Computed values

Ge, pair made of a sulfur substitutional and an antimony substitutional, at the measured lattice, charge +1, atom: S with 3 Ge at 2.39 Å, part of the defect
functional: PBEsol ΔSCF on r2SCAN geometries
remark: such values missed their lab check, which had only other elements; one k-point can split like atoms by about 0.3 eV; less sure, as charge may have moved towards the hole
S 2p BE shift referenced to the sulfur-on-germanium defect with charge 0: 0.09 eV

reaction Al(dmap)* → Al* + dmap* on Al-terminated NiAl(100), dmap: 1-dimethylamino-2-propoxide
functional: rev-vdW-DF2
remark: DFT didn't follow the whole path
Al–O distance in the transition state, breaking bond: 2.60 Å
abs(ν_imag) at the TS, rigid slab: 120 cm^-1
zero-point energy correction to the forward activation energy: -0.05 eV

MgO, pair made of a gallium dopant on a magnesium site and the oxygen vacancy, charge +1, atom: Ga with 5 O at 2.13 to 2.22 Å, part of the defect
functional: r2SCAN ΔSCF
remark: such values missed their lab check, which had only other elements
Ga 2p BE shift referenced to the gallium-on-magnesium defect with charge +1: -0.64 eV
initial-state Ga 2p binding-energy shift with respect to the Ga_Mg defect with charge +1: -0.09 eV
final-state contribution to the Ga 2p core-level shift relative to Ga on the Mg site in charge state +1: -0.55 eV

β-Ga2O3 (C2/m), C on O's site next to Hf on Ga's site, in its lowest form at each charge
functional: DFT (r2SCAN)
remark: the pair may not be bound; not checked against measurements
relaxation volume in charge state +1 with the Fermi level at the valence band maximum: 11.5 Å3
V_rel (q = +1, E_F = CBM): 18.7 Å3
gradient of formation energy against tensile biaxial strain, (001) plane, charge +1, p-type limit (E_F at VBM): -358 meV/%
strain derivative of the defect formation energy under uniaxial tension along [100], charge state +1, Fermi level at the VBM: -132 meV/%

ordered In0.75Al0.25As (P-43m), argon in an interstitial position, an ordered alloy
functional: DD-RSH-CAM
remark: the carriers may be the host's own; a charge may not be stable; a lower state may be missing; this method missed its lab check
q_max (stable charge states): 2 e
minimum stable charge q_min: 0.00 e

non-crystalline In–Ga–Zn oxide with [In]:[Ga]:[Zn] = 4:1:1, O atom (bonded to 2 In and 1 Zn; 2.61 Å from the defect) at an O vacancy holding two H (charge 0; as two H on metals; the missing O was bonded to 3 In; nearest metals In at 2.1 Å, In at 2.2 Å, In at 2.2 Å, In at 3.0 Å and In at 3.4 Å)
functional: DFT (r2SCAN)
remark: not checked against measurements; a learned potential made the glass; with the core hole its sign may differ
O 1s BE shift (initial state only) vs. mean O BE of the defect-free film: 0.15 eV
O 1s BE shift (initial state only, same atom, defective minus pristine): 0.16 eV

low-density amorphous structure of InGaZnO4 at 5.53 grams per cubic centimetre, In atom (neighbours O at 2.06, 2.11, 2.19 and 2.28 Å; H at 1.80 Å; nearest metal Ga at 3.23 Å; 1.8 Å from the defect) at an O vacancy holding one H (charge 0; as H on metal; the missing O was bonded to 4 In; nearest metals In at 2.2 Å, In at 2.3 Å, In at 2.6 Å, In at 2.7 Å and Ga at 3.6 Å)
functional: DFT (r2SCAN)
remark: not checked against measurements; a learned potential made the glass; this method's Ga and In couplings were 30 to 70% too small in two measured radicals; the isotropic part lacks core polarization; this form is never the stable one in HSE06
isotropic hyperfine constant A_iso of ¹¹⁵In: 317 MHz
¹¹⁵In hyperfine interaction along the principal axis of weakest coupling: 304 MHz
¹¹⁵In hyperfine coupling tensor principal component (intermediate in magnitude): 305 MHz
principal value of A(¹¹⁵In) with the largest magnitude: 340 MHz

TaAs (I41md), free-standing (001) slab, 1.17 nm thick,, 8 atomic layers, unlike faces with the top one Ta-terminated, with 8.4 F atoms/nm² adsorbed in an ordered layer on the top face, 300 K, current along the less conductive in-plane <100> axis
functional: DFT (r2SCAN)
remark: not checked against measurements
width-normalized ballistic conductance at ΔE_F = -0.2 eV: 4.23 G₀/nm
width-normalized ballistic conductance at ΔE_F = -0.1 eV: 3.39 G₀/nm
width-normalized ballistic conductance at ΔE_F = +0.1 eV: 2.09 G₀/nm
width-normalized ballistic conductance at ΔE_F = +0.2 eV: 3.80 G₀/nm

individual platinum atom adsorbed on the (111) surface of gold under an equibiaxial compressive strain of 1.5%
functional: transition-state theory on PBEsol with r2SCAN+rVV10's prefactor
remark: not checked against measurements; only a scale, as the barrier is under 3 kT
jump rate per path along the easiest diffusion direction at 400 °C: 2e+11 s⁻¹

amorphous SiO2 with 1.4 free OH per nm², etch step (*O)2SiF2 + HF(g) → (*O)SiF3 + *OH (HF breaking the Si-O back bond, with a neighbouring group of the surface as the proton's relay; once the site has reacted with 1 HF), at the Si that starts bonded to F at 1.58, F at 1.58, O at 1.59 and O at 1.60 Å, whose 1.60 Å bond breaks, 1.45 nm² cell
functional: RPBE//r2SCAN+rVV10
remark: r2SCAN+rVV10 missed its lab check on barriers; in some methods the barrier is that of a needless saddle; one patch of a glass that a learned potential made; one site of one small amorphous model; other bonds change too; the surface is metastable, as it has a lower form
ΔE‡ relative to the adsorbed reactants: 1.30 eV
overall energy barrier (largest rise from any state to a later one): 1.31 eV

non-crystalline In–Ga–Zn oxide with [In]:[Ga]:[Zn] = 1:2:1, O atom (bonded to 1 Ga and 2 Zn; 2.68 Å from the defect) at an O vacancy (charge 0; the missing O was bonded to 1 In and 2 Ga; nearest metals Ga at 1.6 Å, Ga at 1.6 Å, In at 2.9 Å, Ga at 3.1 Å and Zn at 3.1 Å)
functional: DFT (r2SCAN)
remark: not checked against measurements; a learned potential made the glass; with the core hole its sign may differ
O 1s BE shift (initial state only) vs. mean O BE of the defect-free film: -0.60 eV
O 1s BE shift (initial state only, same atom, defective minus pristine): -0.14 eV

HfO2 on In3GaZn2O8 (both amorphous), added O atom (bonded to 2 Zn at 1.98 to 2.01 Å and 2 In at 2.13 to 2.29 Å; 0.8 Å into the amorphous In3GaZn2O8 from the interface) at interstitial O (charge -2; 0.8 Å into the amorphous In3GaZn2O8 from the interface) in a stack
functional: r2SCAN ΔSCF on HSE06 geometries
remark: atoms' shifts narrowly missed their lab check; one small model of the interface; includes a wider rearrangement of the stack
ΔE_B(O 1s) referenced to the average line position inside the a-In3GaZn2O8 layer without the defect: -0.68 eV